Task: estimate the r²SCAN+rVV10 result for P42/nmc tetragonal ZrO2, Gd on 6.25% of cation sites, compensating O vacancies on 1.56% of O sites (Zr30Gd2O63 SQS supercell, one configuration, matched to the polar phase's (001) plane at -2% biaxial strain, own lowest-energy orientation).
Answer: volume/cation 33.18 Å^3 and mean of the two in-plane normal stresses (positive in tension) -6.4 GPa

Task: estimate the transition-state theory on r²SCAN+rVV10 result for the reaction AcOH → OAc* + H* (by O-H scission; AcOH = acetic acid) on native-oxide model for ruthenium consisting of a disordered RuO2 layer on Ru(0001) with 3.8 OH per square nanometre (at a gas pressure of 10 Pa, in a 1.57 nm² simulation cell) (remark: this method missed its lab check on sticking probabilities; a lower path may exist; one patch of a glass that a learned potential made; the product can fall back, so it assumes a further step that takes 1 s; the saddle may be that of another motion; with estimated vibrations).
Answer: lg(r_net / s⁻¹) per site, competing pathways excluded, T = 150 °C 0.3, lg(r_net / s⁻¹) per site, competing pathways excluded, T = 250 °C 0.1, lg(r_net / s⁻¹) per site, competing pathways excluded, T = 350 °C -1.6 and lg(r_net / s⁻¹) per site, competing pathways excluded, T = 450 °C -3.3

Task: estimate the ωB97M-V//r²SCAN+rVV10 result for the reaction Al* + F* + H2(g) → AlH* + HF(g) at the added Al atom (originally bonded to 5 F) on α-AlF3(01-12) carrying one AlF3 adspecies (1.92 nm² surface cell) (remark: not checked against measurements).
Answer: ligand-uptake reaction energy 1.63 eV

Q: What does RPBE//rev-vdW-DF2 give for the reaction AlCpCl* → AlCl* + (Cp)* on Al-terminated γ-TiAl(110) (remark: the saddle has no imaginary mode on a rigid slab)?
A: The barrier height from the adsorbed reactant to the transition state is 0.42 eV.

Q: What does PBEsol on r²SCAN geometries give for substitutional Al on the Ti site in amorphous TiSi (arithmetic mean over sites) (remark: not checked against measurements; a learned potential made the glass; some hops differ from the host atom's; sites were chosen for an easy hop of the host's atom)?
A: The attractive interaction energy with a neighbouring Ti vacancy (negative if repulsive) is -0.05 eV.

Q: What does r²SCAN+rVV10 give for WF6 adsorbed on amorphous InGaZnO4 with 6.9 OH per nm² (coverage 0.86 per nm², intact) (remark: one small patch, and a learned potential made the glass; the surface is metastable, as it has a lower form; a bond of the surface opens)?
A: The net atoms-in-molecules (Bader) charge on the adsorbate is -0.60 e and the adsorbate-induced shift of the vacuum level is 1.12 eV.

Q: What does HSE06-D3//r²SCAN+rVV10 give for HfCp2Cl2 adsorbed on amorphous Si3N4 with 4.3 NH2 and 4.3 NH per nm² (coverage 0.86 × 10¹⁴ cm⁻², molecular state) (remark: not checked against measurements; one small patch, and a learned potential made the glass; the surface is metastable, as it has a lower form)?
A: The binding energy to the surface (negative if bound) is -1.11 eV.

Q: What does TASK on r²SCAN geometries give for F-43m SiGe containing 2.2×10²⁰ cm⁻³ of B_Ge defects (0.926% of Ge sites) (periodically doped ordered alloy, neutral impurities, r2SCAN cell parameters from before doping, excluding SOC) (remark: the same calculation in HSE06 missed its lab check)?
A: The free-hole optical mass m_opt is 0.265 mₑ and the unscreened plasma energy ħω_p is 1.06 eV.

Task: estimate the optB88-vdW//rev-vdW-DF2 result for Al(CH3CH(CH2)CH3)2(CH3O) adsorbed on Al-terminated Al3Ta(110) (remark: the same calculation in rev-vdW-DF2 missed its lab check; a bond is so stretched that an adsorbate may be little more than its pieces; some starts fell apart, so it may be short-lived).
Answer: ΔE_ads (negative for stable adsorption) -2.40 eV and formation energy relative to Al(s), CH4(g), H2O(g) and H2(g) 2.85 eV

Task: estimate the transition-state theory on optB88-vdW//r²SCAN+rVV10 result for diethyl disulfide adsorbed on clean Ru(0001) (1.01 nm² supercell) (remark: not checked against measurements).
Answer: Arrhenius desorption activation energy of the intact molecule at 250 °C 0.74 eV, log10 of the rate constant for non-dissociative desorption in s⁻¹ at 150 °C 7.9, log10 of the rate constant for non-dissociative desorption in s⁻¹ at 250 °C 9.6, log10 of the rate constant for non-dissociative desorption in s⁻¹ at 350 °C 10.7 and log10 of the rate constant for non-dissociative desorption in s⁻¹ at 450 °C 11.5

Task: estimate the ωB97X-D3(BJ) result for the gas-phase insertion Si(CH3)3(N(CH3)2) + SiCl2 → CH3N(CH3)Si(CH3)2SiCl2CH3.
Answer: entropy of reaction at 298 K and 1 bar -168.6 J/(mol K) and ZPE contribution to the enthalpy of reaction 6.9 kJ mol⁻¹

Task: estimate the LDA result for P42/nmc ZrO2 containing 6.25 cation% La, 6.25 cation% Gd and compensating vacancies on 3.12% of O sites (zero external stress, random alloy modelled by one Zr28La2Gd2O62 SQS) (remark: not checked against measurements).
Answer: shortest lattice parameter of the pseudocubic cell 5.092 angstrom, intermediate pseudocubic lattice parameter 5.094 angstrom and max(apc, bpc, cpc) 5.122 angstrom

Task: estimate the HSE06 on r²SCAN+rVV10 geometries result for anatase TiO2 with 1 Y for Ti and 1 Ta for Ti in 16 formula units (lowest arrangement found, stress-free) (remark: the same calculation in r2SCAN+rVV10 missed its lab check; the rutile cell can't hold a distortion that may lower it; these methods wrongly put other TiO2 phases below rutile).
Answer: energy difference ΔE relative to the rutile structure -83.7 meV per formula unit

Q: What does PBEsol ΔSCF on r²SCAN geometries give for a gallium-on-zinc substitution in zinc oxide (ZnO) (charge +1, atom: Zn with 4 O at 1.95 to 2.03 Å, 3.3 Å from the defect) (remark: such values missed their lab check, which had only other elements)?
A: The Zn 2p core-level binding energy shift from the defect-free crystal is 0.51 eV.

Task: estimate the PBEsol result for Pt on Ir's site at the 1/2⟨110⟩ edge dislocation in iridium (Ir) (Fm-3m) (Burgers vector b = 1/2⟨110⟩, ξ = ⟨112⟩, glide on (111), linear defect density of 1 per 9.4 Å).
Answer: shortest interatomic distance to Pt at the core 2.64 angstrom, Löwdin atomic charge of Pt at the dislocation core 0.25 e, distance of the lowest-energy site from the dislocation core centre 3.5 angstrom and excess Voronoi volume of its most stable site in the clean dislocation core 8.3 %

Task: estimate the HISS result for Na on Hf's site in monoclinic HfO2 (P21/c) (net spin 2 μB at charge +1 and 1 μB at charge 0) (remark: the same atoms are lower as another defect; such values missed their lab check).
Answer: energy released on relaxing charge state 0 from the equilibrium geometry of charge state +1 to its own 1.70 eV

Q: What does transition-state theory on rev-vdW-DF2//r²SCAN+rVV10 give for HfCl4 adsorbed on a full inhibitor layer of trimethoxy(propyl)silane (bound by Si(nPr)(OMe)3 → SiC5H13O2* + CH2O* + ½ H2; 2.0 per nm²) on clean Mo(110) (1.54 nm² supercell) (remark: not checked against measurements; it binds more strongly between the inhibitors; with estimated vibrations)?
A: The log10 of the rate constant for non-dissociative desorption in s⁻¹ at 150 °C is 12.7.

Q: What does r2SCAN give for the Nb vacancy on Al-terminated D022 Al3Nb(110) (most stable termination, unreconstructed) (remark: not checked against measurements; may include the magnetism of the slab's underside; uses lower magnetic states in which it wasn't relaxed)?
A: The effective formation energy E_f,eff at T = 300 °C, referenced to the stoichiometric bulk is 2.39 eV.

Q: What does HSE06 give for molybdenum diphosphide (MoP2) (Cmc2_1) (r2SCAN-relaxed structure, a < c < b)?
A: The Sharvin conductance per unit area through the (001) plane is 0.134 ×10¹⁵ S/m², the Sharvin conductance per unit area through the (100) plane is 0.116 ×10¹⁵ S/m², the Sharvin conductance per unit area through the (010) plane is 0.0614 ×10¹⁵ S/m², the Sharvin conductance per unit area through the (110) plane is 0.113 ×10¹⁵ S/m², the Sharvin conductance per unit area through the (101) plane is 0.120 ×10¹⁵ S/m² and the Sharvin conductance per unit area through the (011) plane is 0.128 ×10¹⁵ S/m².

Q: What does transition-state theory on rev-vdW-DF2//r²SCAN+rVV10 give for the reaction (O)2Zr(C5H5)(NMe2)* + H2O → (O)2Zr(C5H5)(OH)* + HNMe2 (co-reactant's ligand exchange; following O-H* + ZrCp(NMe2)3 → O-Zr(C5H5)(NMe2)2* + HNMe2 and then O-H* + O-Zr(C5H5)(NMe2)2* → (O)2Zr(C5H5)(NMe2)* + HNMe2; the grafted Zr is bonded to three O of the surface) on hydroxylated monoclinic ZrO2(-111), with 4.5 bridging OH per nm² (1.33 nm² cell) (remark: r2SCAN+rVV10 missed its lab check on barriers)?
A: The log k (base 10, s⁻¹) referenced to the adsorbed state, T = 400 °C is 7.6.

Task: estimate the LDA + Kubo-Greenwood on PBEsol geometries result for randomly placed Ti vacancies in titanium trialuminide (Al3Ti) (I4/mmm) (DO22 structure, 12.0 defects/100 lattice sites = 48% of Ti positions, stationary atoms, avg. over all directions) (remark: not checked against measurements; many defects may have changed form on relaxing; a cell changed shape, which a film might not allow).
Answer: residual electrical resistivity 121 uOhm cm and specific residual resistivity of the defects ρ0/c 10 μΩ cm per % of sites

Q: What does ωB97M-V/SMD//B3LYP-D4 with no outer waters give for [HfF7]3− in water (capped trigonal prismatic, singlet)?
A: The lowest Hf–F Wiberg bond index is 0.48 and the largest Hf–F Wiberg bond order is 0.52.

Q: What does r2SCAN give for the Pd adatom on a Fe2P-type Pd2Si(10-10) surface terminated by both Pd and Si atoms (most stable termination, unreconstructed) (remark: this method missed its lab check on pure metals' adatoms; a lower path may exist; the crystal distorts easily, so it may depend on the cell)?
A: The activation energy for migration across [001] is 1.78 eV and the activation energy for diffusion perpendicular to [001] (formation + migration), stoichiometric crystal at 300 °C is 2.06 eV.

Q: What does PBE0-D3(BJ)//ωB97X-D3(BJ) give for the gas-phase ion-pair formation e⁻ + GaMeBr → GaMe⁺ + Br⁻ + e⁻ (remark: not checked against measurements)?
A: The thermochemical threshold Eth(0 K) is 6.94 eV.

Task: estimate the HSE06 (partly with r²SCAN force constants) + T-matrix and Boltzmann transport result for interstitial W in 4H-SiC (P63mc) (4H polytype, neutral, averaged over directions) (remark: the same calculation in r2SCAN missed its lab check; rough, as it's largely extrapolated to long waves; from a small supercell, whose images affect the defect strongly).
Answer: lattice thermal conductivity at 300 K for a defect concentration of 1 × 10²¹ cm⁻³ 31.3 W m-1 K-1

Task: estimate the rev-vdW-DF2 result for the reaction C2H5* → CH3* + CH2* on Rh(111) (remark: not checked against measurements).
Answer: ΔrE for separately adsorbed species 0.04 eV

Q: What does optB86b-vdW on r²SCAN geometries give for dissolved Cu in TaN (P-6m2) (rich limits set by the pure elements or spontaneous vacancies, ignoring other compounds) (remark: the same calculation in r2SCAN missed its lab check; may not be converged with the cell's size; this route is in doubt)?
A: The equilibrium activation energy for diffusion by the N vacancy mechanism, relative to its most stable site (Ta-rich limit) is 6.66 eV and the equilibrium activation energy for diffusion by the N vacancy mechanism, relative to its most stable site (N-rich limit) is 14.67 eV.

Q: What does r2SCAN give for P substituting for Ni at the coincidence interface of NiAl(110) with Si-terminated 3C-SiC(111) (lowest-energy site, one solute atom per 1.16 nm², 10:14 surface unit cell match, twist angle 10.9°, SiC strain 1.4% and -0.6%) (remark: an idealized interface, with no sites tried inside the SiC)?
A: The smallest P-Si spacing around the P solute is 2.22 angstrom, the smallest P-Al spacing around the P solute is 2.30 angstrom, the smallest P-Ni spacing around the P solute is 2.34 angstrom, the smallest P-C spacing around the P solute is 3.01 angstrom, the Bader partial charge of the P impurity atom is -1.95 e and the volume of the Voronoi polyhedron around the P solute is 14.8 Å^3.

Task: estimate the ωB97M-V/SMD//B3LYP-D4 result for the aqueous oxidation of the Si-Si bond of Si(SiH3)(OH)2-SiH3 (a cluster model of silicon) by H2O2 with F⁻ (+3 explicit H2O, [preassociated etchant] = 1 M, stepwise oxidation) (remark: this method missed its lab check; in ωB97M-V/SMD it lies below a neighboring minimum, so is no barrier from that side).
Answer: ΔG at 25 °C from the separated reactants to the first transition state (Si–O bond formation with hydrogen transfer) 49.4 kJ mol⁻¹

Q: What does PBEsol ΔSCF on r²SCAN geometries give for an O atom (bonded to 2 Hf at 1.98 to 2.04 Å and 1 Ti at 2.22 Å; 2.2 Å into the amorphous HfO2 from the electrode's outer plane) in a stack of TiN(001)/a-HfO2/TiN(001) stack (remark: atoms' shifts narrowly missed their lab check; one small model of the interface; the stack has a lower, rebuilt form; the shift's zero is unsure by a few tenths of an eV)?
A: The ΔEB(O 1s) relative to the a-HfO2 average taken 3–5.5 Å from the metal electrode is -0.31 eV, the initial-state O 1s core-level BE shift (zero at the mean line 3–5.5 Å from the metal in amorphous HfO2) is -0.07 eV and the final-state part of the O 1s CLS (vs. a-HfO2 mean, 3–5.5 Å from the metal) is -0.24 eV.

Task: estimate the r2SCAN result for an O atom (bonded to 4 In at 2.18 to 2.47 Å) in a-In–Ga–Zn–O with cation ratio In:Ga:Zn = 5:1:3 (quenched sample no. 1, free of defects) (remark: such values missed their lab check; a learned potential made the glass).
Answer: ¹⁷O C_Q 2.69 MHz and quadrupolar asymmetry parameter ηQ 0.85

Q: What does PBE0-D3(BJ)//ωB97X-D3(BJ) give for the gas-phase dissociation AlMe(hfac) → Al(hfac) + CH3 (hfac: hexafluoroacetylacetonato) (remark: not checked against measurements)?
A: The dissociation energy at 0 K is 3.07 eV.